DFT results

| Formula | System | Method | Energy of mixing from TiSn2S6 and TiZr2S6 as such sheets [meV/atom] |
|---|---|---|---|
| TiZrSnS<sub>6</sub> | 2D slab | PBEsol | 9.797 |